Simulation summary

compound; space group; system; theory; result; experiment
hexagonal SnSe; P6_3mc; constrained to the GeSe lattice; optPBE-vdW; D(E) averaged from about 0.2 eV below to about 0.2 eV above E_F 0.268 states/eV per atom; -
monoclinic AgCuO2; C2/m; -; SOGGA; "D(E) averaged from about 0.2 eV below to about 0.2 eV above E_F 0.347 states/eV per atom; average v_F 2.384 10⁵ m/s; unscreened plasma energy averaged over polarisation directions 2.298 eV; direction-averaged resistivity scaling figure of merit (ρ_0λ) 28.68 10⁻¹⁶ Ω m²"; -
rhombohedral In2Al2PBi3; R3m; -; vdW-DF-C09; D(E) averaged from about 0.2 eV below to about 0.2 eV above E_F 0.119 states/eV per atom; -
orthorhombic SnCu; Cmcm; -; mBEEF; "D(E) averaged from about 0.2 eV below to about 0.2 eV above E_F 0.319 states/eV per atom; average v_F 11.59 10⁵ m/s"; -
rhombohedral Hf2W3; R-3m; -; r²SCAN; D(E) averaged from about 0.2 eV below to about 0.2 eV above E_F 0.875 states/eV per atom; -
cubic PtIn4; Pm-3m; constrained to the CoIn4 lattice; r2SCAN-L; D(E) averaged from about 0.2 eV below to about 0.2 eV above E_F 0.455 states/eV per atom; -
tetragonal TiWZn4; P4/mmm; -; r2SCAN+SOC; D(E) averaged from about 0.2 eV below to about 0.2 eV above E_F 0.348 states/eV per atom; -
tetragonal BaScSn; P4/nmm; -; LDA; D(E) averaged from about 0.2 eV below to about 0.2 eV above E_F 1.214 states/eV per atom; -
hexagonal ordered Mg2RhSn0.5Ge0.5; P-6m2; -; LAK; D(E) averaged from about 0.2 eV below to about 0.2 eV above E_F 0.325 states/eV per atom; -
CuAl2-type AgIn2; -; at p = 0.5 GPa; HISS; D(E) averaged from about 0.2 eV below to about 0.2 eV above E_F 0.303 states/eV per atom; -
Ag; -; +2% strain along [110], no Poisson relaxation; TPSS; "D(E) averaged from about 0.2 eV below to about 0.2 eV above E_F 0.271 states/eV per atom; average v_F 14.02 10⁵ m/s; unscreened plasma energy averaged over polarisation directions 9.033 eV; direction-averaged resistivity scaling figure of merit (ρ_0λ) 8.633 10⁻¹⁶ Ω m²"; unstrained Ag (Fm-3m): plasma energy 9.1 eV (Drude model parameter)
hexagonal Ti2Al; P6_3/mmc; -; GGA-PBEsol; "D(E) averaged from about 0.2 eV below to about 0.2 eV above E_F 1.127 states/eV per atom; unscreened plasma energy averaged over polarisation directions 3.291 eV; ab-plane unscreened plasma frequency 3.006 eV; Drude plasma frequency for light polarized along c 3.797 eV; direction-averaged resistivity scaling figure of merit (ρ_0λ) 11.93 10⁻¹⁶ Ω m²; (ρλ)_ab 13.57 10⁻¹⁶ Ω m²"; -